DFT results

According to PBEsol, lithium tantalum niobium oxide (Li2TaNbO6) in C2 ([001] axis strained uniaxially by +1%) (remark: doubtful) has a hole mass (harmonic mean over directions) of 1.476 m_e.
According to PBEsol, GeTi3O8 in R3m (+1.2% biaxial strain in the (0001) plane) (remark: doubtful) has a hole mass (harmonic mean over directions) of 1.542 m_e.
According to LDA, Cd2ZnSeTe2 in Imm2 has a hole mass (harmonic mean over directions) of 0.128 m_e, a shear modulus (Hill average) of 18.14 GPa, a Young's modulus (Hill average) of 48.80 GPa, a Poisson's ratio (Hill average) of 0.345 and a longitudinal speed of sound in a polycrystal of 3.579 km/s.
According to r2SCAN, barium zirconium titanium oxide (Ba3ZrTi2O9) in Cmm2 ((100) in-plane biaxial strain of +0.8%) (remark: doubtful) has a hole mass (harmonic mean over directions) of 1.290 m_e.
According to PBEsol, scandium indium gallium oxide (ScInGa2O6) in R3 (R3 configuration, 50% heteroatomic pairs) (remark: doubtful) has a hole mass (harmonic mean over directions) of 2.511 m_e.
According to PBE+D3(BJ), cesium rubidium bromide (CsRbBr2) in P4/mmm (remark: doubtful) has a hole mass (harmonic mean over directions) of 1.541 m_e.
According to r2SCAN, GeSiO4 in Ima2 (at 3 GPa) (remark: doubtful) has a hole mass (harmonic mean over directions) of 2.005 m_e.
According to PBEsol, ZrGeO4 in I-4m2 (at a pressure of 4 GPa) (remark: doubtful) has a hole mass (harmonic mean over directions) of 4.956 m_e.
At the MS2 level, lithium aluminum hydride (Li3AlH6) in R-3 shows a hole mass (harmonic mean over directions) of 1.102 m_e.
At the PBEsol level, CuLiAg2Lu4S8 in Cm shows a hole mass (harmonic mean over directions) of 0.572 m_e.
At the LDA level, gallium aluminum arsenide (GaAl5As6) in Pmm2 shows a hole mass (harmonic mean over directions) of 0.199 m_e.
According to r2SCAN, magnesium zinc oxide (MgZn6O7) in C2/m ([010] axis strained uniaxially by -1.2%) (remark: doubtful) has a hole mass (harmonic mean over directions) of 0.883 m_e.
According to r2SCAN, beta-quartz SiO2 ([0001] axis strained uniaxially by +2%) (remark: doubtful) has a hole mass (harmonic mean over directions) of 2.328 m_e.
At the PBE level, Sn3Ge2SiN8 in Pm (+1.5% uniaxial strain along [100]) (remark: doubtful) shows a hole mass (harmonic mean over directions) of 1.678 m_e.
At the WC level, Be2C in Fm-3m shows a hole mass (harmonic mean over directions) of 0.314 m_e.
According to WC, Mg4Pb4S7Se in Cm ((100) in-plane biaxial strain of +1%) has a hole mass (harmonic mean over directions) of 0.420 m_e.
At the PBEsol level, Cd4S2SeTe in Cm ((001) in-plane biaxial strain of -1%) shows a hole mass (harmonic mean over directions) of 0.201 m_e, an energy relative to the unstrained cell of 1.287 meV/atom and a mean in-plane stress, positive in tension of -0.675 GPa.
At the rev-vdW-DF2 level, MoW3SSe7 in P3m1 (+2% equibiaxial strain in (0001), other strain components zero) shows a hole mass (harmonic mean over directions) of 0.909 m_e, an energy relative to the unstrained cell of 11.01 meV/atom and a mean in-plane stress, positive in tension of 4.307 GPa.
At the r2SCAN level, Y6TaNbO14 in C2/m shows a hole mass (harmonic mean over directions) of 1.765 m_e.
According to PBEsol+U, MnAl2O4 spinel in Fd-3m (remark: doubtful) has a hole mass (harmonic mean over directions) of 1.579 m_e.
At the PBE level, Y2LuO4Cl in P4/mmm (at a pressure of 9 GPa) (remark: doubtful) shows a hole mass (harmonic mean over directions) of 1.120 m_e.
According to rev-vdW-DF2, gallium chloride (Ga4Cl7) in R-3m (at a pressure of 2 GPa) has a hole mass (harmonic mean over directions) of 2.427 m_e.
According to r2SCAN, cadmium zinc mercury telluride (Cd4ZnHgTe6) in Pm ([010] axis strained uniaxially by +0.75%) has a hole mass (harmonic mean over directions) of 0.186 m_e, an energy relative to the unstrained cell of 0.218 meV/atom and a uniaxial stress, positive in tension of 0.322 GPa.
At the r2SCAN+D3(BJ)-ATM level, LuNaSSe in I41md (+1.5% uniaxial strain along [110]) shows a hole mass (harmonic mean over directions) of 0.443 m_e, an energy relative to the unstrained cell of 1.489 meV/atom and a uniaxial stress, positive in tension of 1.428 GPa.